Computed values

Formula  Symmetry  System  Functional  Remark  Result  measured
α-PbO2-type tin dioxide  -  -  LAK  -  median energy of optical transitions 10.20 eV  -
orthorhombic Sr4Ni3P  Pmm2, #25  lattice fixed to that of Sr4Pt3P  PBEsol  -  incompressibility 29 GPa  -
B3 beryllium sulfide  -  (001) biaxial strain, ε = +2%  HSE06  -  cell volume per atom 14.6 Å³ per atom  -
HgSe  P3221  +1.6% uniaxial strain along [1-100]  PBEsol  doubtful: two programs disagree under PBEsol  average electron effective mass 1.05 m0  unstrained HgSe (F-43m): electron mass 0.03 m_e (density-of-states)
CrB-type niobium monoboride  -  ε_[100] = -2%, uniaxial  PBEsol+DMFT  -  largest screened d-shell local moment in the paramagnetic phase 0.008 μ_B; largest unscreened (instantaneous) d-shell local moment 1.681 μ_B; quasiparticle mass renormalisation 1.067  -
orthorhombic ZrGe3  Cmcm, #63  -  r²SCAN  -  incompressibility 107 GPa  -
monoclinic Mn5Co3Ni6  Cm, #8  -  PET-OMat-S (machine-learned potential)  -  formation energy 0.02 eV per atom  -
cubic Au7Ge  Fm-3m, #225  -  PBEsol  -  incompressibility 155 GPa  -
rhombohedral PtHgF6  R-3, #148  ε_[0001] = +1.6%, uniaxial  HSE06  -  computed Eg 3.67 eV  -
rhombohedral CuPS2  R3m, #160  -  MACE-MPA-0 (machine-learned potential)  -  min. optical phonon freq. at Γ (imag. as negative) -232.2 1/cm  -
orthorhombic Ir7Pt  Fmm2, #42  ε_[001] = -1.5%, uniaxial  GFN1-xTB (tight binding)  -  cell volume per atom 15.7 Å³ per atom  -
rhombohedral BaLi4Sb2  R-3m, #166  -  SCAN+rVV10  -  reciprocal of the direction-averaged inverse hole effective mass 0.353 m0  -
tetragonal manganese mononitride (MnN)  I4/mmm, #139  -  WC  doubtful: it includes the strain energy of another functional's geometry  formation energy -0.63 eV per atom  -
monoclinic IrSn  P21/c, #14  -  r²SCAN  -  formation energy -0.06 eV per atom  -
trigonal MoPd3Si5  P3m1, #156  -  HSE06  -  D(E) averaged from about 0.2 eV below to about 0.2 eV above EF 0.332 states/eV per atom  -
Sr4Ru2CoNiSi4  Aem2  -  HSE06  -  D(E) averaged from about 0.4 eV below to about 0.4 eV above EF 0.481 states/eV per atom  -